Calculated properties

## cupric oxide (CuO) (P42/mmc, tetragonal), (101)-oriented surface, film thickness 5.0 Å
PBE+D3(BJ) results
density of electronic states g(E) within roughly 0.2 eV on either side of the Fermi level: 0.651 states/eV per atom

## TiTaRu2(110) surface (P4/mmm, tetragonal), film thickness 8.7 Å
DFT-PBEsol results
density of electronic states g(E) within roughly 0.2 eV on either side of the Fermi level: 0.697 states/eV per atom

## BaN2 (C2/c), (010) surface, 4.4 Å film
DFT-r2SCAN results
density of electronic states g(E) within roughly 0.2 eV on either side of the Fermi level: 0.561 states/eV per atom

## 3R-niobium diselenide (R3m, rhombohedral), isolated sheet, 2-layer slab
DFT-PBEsol results
density of electronic states g(E) within roughly 0.2 eV on either side of the Fermi level: 0.867 states/eV per atom

## Mo2CoS4(100) surface (C2/m, monoclinic), film thickness 11.0 Å
DFT-PBE results
density of electronic states g(E) within roughly 0.2 eV on either side of the Fermi level: 0.574 states/eV per atom

## PdGa2Al2Ge (R3m, rhombohedral)
DFT-PBE results
density of electronic states g(E) within roughly 0.2 eV on either side of the Fermi level: 0.300 states/eV per atom

## GST124 (GeSb2Te4) (R-3m, rhombohedral)
PW91 results
remark: doubtful
density of electronic states g(E) within roughly 0.2 eV on either side of the Fermi level: 0.319 states/eV per atom

## CoFe (Cmme, orthorhombic)
revPBE results
density of electronic states g(E) within roughly 0.2 eV on either side of the Fermi level: 0.982 states/eV per atom
degree of spin polarisation around E_F: -68.14 %
maximum spin magnetic moment on a single atom: 2.575 Bohr magnetons
measured: CoFe (Pm-3m): ordered moment 2.9 μB (for Fe)

## ordered TiSe0.5S0.5(11-20) surface (P-6m2, hexagonal), film thickness 9.8 Å
DFT-r2SCAN results
density of electronic states g(E) within roughly 0.2 eV on either side of the Fermi level: 0.735 states/eV per atom

## HfW (Cmmm), (100) surface, 8.3 Å film
DFT (LDA) results
density of electronic states g(E) within roughly 0.2 eV on either side of the Fermi level: 1.231 states/eV per atom

## ZrTaC2 (R-3m, rhombohedral)
DFT-PBE results
density of electronic states g(E) within roughly 0.2 eV on either side of the Fermi level: 0.279 states/eV per atom
mean Fermi speed: 7.404 10⁵ m/s

## IrPtSi2(010) surface (P21/m, monoclinic), film thickness 5.3 Å
DFT-PBE results
density of electronic states g(E) within roughly 0.2 eV on either side of the Fermi level: 0.450 states/eV per atom

## Au, (111) film, about 7 Å thick
DFT-PBE results
density of electronic states g(E) within roughly 0.2 eV on either side of the Fermi level: 0.327 states/eV per atom

## Ti2Mo3(100) surface (C2/m, monoclinic), film thickness 6.3 Å
RPBE results
density of electronic states g(E) within roughly 0.2 eV on either side of the Fermi level: 1.248 states/eV per atom

## NiCu6 (C2/m, monoclinic)
MS2 results
density of electronic states g(E) within roughly 0.2 eV on either side of the Fermi level: 0.440 states/eV per atom

## CoNi2Al3(010) surface (P21/m, monoclinic), film thickness 4.0 Å
DFT (LDA) results
density of electronic states g(E) within roughly 0.2 eV on either side of the Fermi level: 0.826 states/eV per atom